{"compound": "CuGeSbTe", "space_group": "R3m", "system": "+1.2% shear strain between [0001] and [11-20]", "method": "PET-OMAD-S (machine-learned potential)", "lowest q = 0 optical phonon frequency ν_opt (minus sign if imaginary) [cm⁻¹]": 34.96}
{"compound": "monoclinic KNa2TlBrCl3", "space_group": "Pm", "system": "-1.5% isotropic strain within the (001) plane", "method": "CAM-B3LYP", "lowest q = 0 optical phonon frequency ν_opt (minus sign if imaginary) [cm⁻¹]": 47.74}